DFT results

Ta0.7Si0.3O2.35 on a GaN substrate
functional: r2SCAN meta-GGA
remark: a learned potential made the glass
gate dielectric density: 5.44 g/cm3
high-frequency dielectric constant of the insulator: 3.29

Nb0.8Si0.2O2.4 on a 4H-SiC substrate
functional: r2SCAN meta-GGA
remark: a learned potential made the glass
gate dielectric density: 3.07 g/cm3
high-frequency dielectric constant of the insulator: 3.21

Ga0.7Al0.3O1.5 on a 4H-SiC substrate
functional: r2SCAN meta-GGA
remark: a learned potential made the glass
gate dielectric density: 4.32 g/cm3
high-frequency dielectric constant of the insulator: 3.11

Al2O3 on a GaN substrate
functional: r2SCAN meta-GGA
remark: a learned potential made the glass
gate dielectric density: 2.84 g/cm3
high-frequency dielectric constant of the insulator: 2.61

amorphous Si0.6Al0.4O1.8 on GaN
functional: r2SCAN meta-GGA
remark: a learned potential made the glass
gate dielectric density: 2.33 g/cm3
high-frequency dielectric constant of the insulator: 2.23

Si0.7Al0.3O1.85 on a GaN substrate
functional: r2SCAN meta-GGA
remark: a learned potential made the glass
gate dielectric density: 2.29 g/cm3
high-frequency dielectric constant of the insulator: 2.20

amorphous Sc0.7Er0.3O1.5 on 4H-SiC
functional: r2SCAN meta-GGA
remark: a learned potential made the glass
gate dielectric density: 5.28 g/cm3
high-frequency dielectric constant of the insulator: 3.99

Al0.9Hf0.1O1.13N0.28 on a GaN substrate
functional: r2SCAN meta-GGA
remark: a learned potential made the glass
gate dielectric density: 3.78 g/cm3
high-frequency dielectric constant of the insulator: 3.19

Al0.5P0.5O1.45N0.36 on a GaN substrate
functional: r2SCAN meta-GGA
remark: a learned potential made the glass
gate dielectric density: 2.32 g/cm3
high-frequency dielectric constant of the insulator: 2.40

Mg0.6Nb0.4O1.16N0.29 on a GaN substrate
functional: r2SCAN meta-GGA
remark: a learned potential made the glass
gate dielectric density: 3.95 g/cm3
high-frequency dielectric constant of the insulator: 4.14

P0.9Al0.1O2.4 on a GaN substrate
functional: r2SCAN meta-GGA
remark: a learned potential made the glass
gate dielectric density: 1.85 g/cm3
high-frequency dielectric constant of the insulator: 1.94

amorphous Ta0.7B0.3O2.2 on GaN
functional: r2SCAN meta-GGA
remark: a learned potential made the glass
gate dielectric density: 5.85 g/cm3
high-frequency dielectric constant of the insulator: 3.50

Si0.8Al0.2O0.76N0.76 on a 4H-SiC substrate
functional: r2SCAN meta-GGA
remark: a learned potential made the glass
gate dielectric density: 2.58 g/cm3
high-frequency dielectric constant of the insulator: 2.96

amorphous Al0.9Y0.1O1.5 on GaN
functional: r2SCAN meta-GGA
remark: a learned potential made the glass
gate dielectric density: 3.18 g/cm3
high-frequency dielectric constant of the insulator: 2.76

amorphous Al0.9B0.1O0.33N0.78 on GaN
functional: r2SCAN meta-GGA
remark: a learned potential made the glass
gate dielectric density: 2.86 g/cm3
high-frequency dielectric constant of the insulator: 3.71

amorphous B0.9Hf0.1O1.55 on GaN
functional: r2SCAN meta-GGA
remark: a learned potential made the glass
gate dielectric density: 2.39 g/cm3
high-frequency dielectric constant of the insulator: 2.15

La0.9Al0.1O1.5 on a GaN substrate
functional: r2SCAN meta-GGA
remark: a learned potential made the glass
gate dielectric density: 5.83 g/cm3
high-frequency dielectric constant of the insulator: 4.05

Si0.8Al0.2O1.9 on a GaN substrate
functional: r2SCAN meta-GGA
remark: a learned potential made the glass
gate dielectric density: 2.26 g/cm3
high-frequency dielectric constant of the insulator: 2.17

Sc0.7Nb0.3O1.8 on a 4H-SiC substrate
functional: r2SCAN meta-GGA
remark: a learned potential made the glass
gate dielectric density: 3.78 g/cm3
high-frequency dielectric constant of the insulator: 3.98

P2O5 on a GaN substrate
functional: r2SCAN meta-GGA
remark: a learned potential made the glass
gate dielectric density: 1.92 g/cm3
high-frequency dielectric constant of the insulator: 1.99